Computed values

HSE06 hybrid DFT predicts that the (100) surface of SrMgSn [Pnma, orthorhombic] (16.2 Å thick) has a VBM depth below vacuum of 4.30 eV.

HSE06 hybrid DFT gives the (110) surface of MgScZnIn [F-43m] (12.0 Å film) an electron work function of 4.18 eV.